Computed values

RPBE//rev-vdW-DF2 gives the net deposition reaction W(C6H6)2 (g) + 2 SiH4 (g) -> WSi2 (s) + 6 C2H2 (g) + 4 H2 (g) (remark: this method missed its lab check, putting depositions too far uphill) an electronic energy of reaction of 9.39 eV, a thermodynamic driving force as ΔG of reaction at 200 °C, each gas at 1 bar of 3.62 eV, a thermodynamic driving force as ΔG of reaction at 300 °C, each gas at 1 bar of 2.54 eV and a thermodynamic driving force as ΔG of reaction at 400 °C, each gas at 1 bar of 1.46 eV.

r²SCAN gives Mo on Si's site in 4H-SiC (P63mc) (on the quasi-cubic site of Si, net spin 2 μB at charge 0 and 3 μB at charge -1) (remark: the spin is unsure; one charge would lose its carrier to a band; this method missed its lab check) a charge-state transition level (0/-) referenced to the VBM of 2.71 eV and a charge-state transition level (0/-) under the CBM of -0.10 eV.